DFT results

1. wurtzite-type ZnO with cadmium substituted on 25% of the cation sites, stress-free, one quasi-random Zn36Cd12O48 cell: PBEsol (remark: not checked against measurements; the gap is narrow, which makes responses unsure) c-axis longitudinal acoustic velocity with piezoelectric stiffening 5.71 km/s
2. wurtzite AlN with Si on 6.25% of the cation sites and compensating vacancies on 2.08% of the cation sites, (0001) film at 0% biaxial strain, one quasi-random Al44Si3N48 cell: PBEsol (remark: not checked against measurements) c-axis longitudinal acoustic velocity with piezoelectric stiffening 10.71 km/s
3. wurtzite AlN with 16.7% Ca and 16.7% Si on the cation sublattice, stress-free, one quasi-random Al32Ca8Si8N48 cell: PBEsol c-axis longitudinal acoustic velocity with piezoelectric stiffening 9.49 km/s
4. wurtzite-type Ga0.75Sc0.25N with indium substituted on 12.5% of the cation sites, stress-free, one quasi-random Ga30Sc12In6N48 cell: r2SCAN+rVV10 (remark: not checked against measurements) c-axis longitudinal acoustic velocity with piezoelectric stiffening 7.02 km/s
5. wurtzite-type Al0.75Sc0.25N containing Si at 6.25% of cation sites and charge-balancing cation vacancies at 2.08% of cation sites, (0001) film at +3% biaxial strain, one quasi-random Al32Sc12Si3N48 cell: LDA (remark: not checked against measurements) c-axis longitudinal acoustic velocity with piezoelectric stiffening 8.37 km/s
6. wurtzite-type AlN with scandium substituted on 50% of the cation sites, (0001) film at +1% biaxial strain, one quasi-random Al24Sc24N48 cell: r2SCAN+rVV10 (remark: not checked against measurements) c-axis longitudinal acoustic velocity with piezoelectric stiffening 7.97 km/s
7. wurtzite-type Al0.75Sc0.25N containing Hf at 6.25% of cation sites and charge-balancing cation vacancies at 2.08% of cation sites, (0001) film at 0% biaxial strain, one quasi-random Al32Sc12Hf3N48 cell: r2SCAN+rVV10 (remark: not checked against measurements) c-axis longitudinal acoustic velocity with piezoelectric stiffening 8.34 km/s
8. wurtzite AlN with 16.7% Mg and 16.7% Ti on the cation sublattice, (0001) film at -3% biaxial strain, one quasi-random Al32Mg8Ti8N48 cell: r2SCAN (remark: not checked against measurements) c-axis longitudinal acoustic velocity with piezoelectric stiffening 10.22 km/s
9. wurtzite ZnO with 16.7% Na and 16.7% Ga on the cation sublattice, stress-free, one quasi-random Zn32Na8Ga8O48 cell: r2SCAN (remark: not checked against measurements) c-axis longitudinal acoustic velocity with piezoelectric stiffening 5.94 km/s
10. wurtzite GaN with Zn on 4.17% of the cation sites and O on 4.17% of the anion sites, stress-free, one quasi-random Ga46Zn2N46O2 cell: r2SCAN+rVV10 (remark: not checked against measurements) c-axis longitudinal acoustic velocity with piezoelectric stiffening 8.08 km/s
11. wurtzite-type GaN with dysprosium substituted on 25% of the cation sites, stress-free, one quasi-random Ga36Dy12N48 cell: PBEsol (remark: not checked against measurements) c-axis longitudinal acoustic velocity with piezoelectric stiffening 6.08 km/s
12. wurtzite-type AlN doped with titanium on 2.08% of the cation sites and carbon on 2.08% of the anion sites, stress-free, one quasi-random Al47TiCN47 cell: r2SCAN c-axis longitudinal acoustic velocity with piezoelectric stiffening 11.03 km/s
13. wurtzite-type AlN with scandium substituted on 41.7% of the cation sites, (0001) film at +1% biaxial strain, one quasi-random Al28Sc20N48 cell: r2SCAN (remark: not checked against measurements) c-axis longitudinal acoustic velocity with piezoelectric stiffening 8.17 km/s
14. wurtzite GaN with 12.5% Zn and 12.5% Sn on the cation sublattice, stress-free, one quasi-random Ga36Zn6Sn6N48 cell: r2SCAN (remark: not checked against measurements) c-axis longitudinal acoustic velocity with piezoelectric stiffening 7.53 km/s
15. wurtzite-type GaN with gadolinium substituted on 8.33% of the cation sites, (0001) film at -3% biaxial strain, one quasi-random Ga44Gd4N48 cell: r2SCAN (remark: not checked against measurements) c-axis longitudinal acoustic velocity with piezoelectric stiffening 7.67 km/s
16. wurtzite AlN with 12.5% In and 12.5% La on the cation sublattice, stress-free, one quasi-random Al36In6La6N48 cell: LDA c-axis longitudinal acoustic velocity with piezoelectric stiffening 8.14 km/s